Computed values

Q: What does ωB97X-D3(BJ) give for the post-reaction complex for the gas-phase ligand metathesis SiH$_2$Cl$_2$ + Al(C$_2$H$_5$)$_3$ → SiHCl$_2$CH$_2$CH$_3$ + AlH(C$_2$H$_5$)$_2$ (singlet)?
A: The ΔS with respect to the free reactants at 298 K and 1 bar is -172.1 J/(mol K), the Cl–Al bond length (additional bond between the reactants) is 2.54 Å, the MBO of the extra Cl–Al bond between the two reactants is 0.31 and the Hirshfeld partial charge summed over the first reactant's atoms is 0.04 e.

Task: estimate the r2SCAN+rVV10//rev-vdW-DF2 result for the reaction CHNH2* → CNH2* + H* on Mo(321) (remark: the same calculation in rev-vdW-DF2 missed its lab check).
Answer: transition-state energy relative to the adsorbed reactant 0.35 eV

Task: estimate the r2SCAN-D4//ωB97X-D3(BJ) result for the gas-phase dissociative ionization e⁻ + ZrCl2(OEt) → ZrCl2⁺ + OEt + 2 e⁻ (remark: not checked against measurements; a structure keeps a stray imaginary mode).
Answer: thermodynamic threshold energy at 0 K 12.29 eV

Task: estimate the HSE06 result for boron at an interstitial site (B$_{\mathrm{i}}$) in diamond cubic elemental silicon (Fd$\bar{3}$m) (charge 0, spin 1/2, about Cs symmetry, nucleus: Si with 4 Si at 2.33 to 2.36 Å, 3.26 Å from the atom with the most spin) (remark: this charge is never the stable one).
Answer: Voronoi spin population of the atom 0.142 electrons, net s-electron spin within the atom's projector augmented-wave sphere 0.009 electrons, local p-channel spin population (PAW-sphere projection) 0.055 electrons and d contribution to the site's PAW-sphere spin magnetisation 0.001 electrons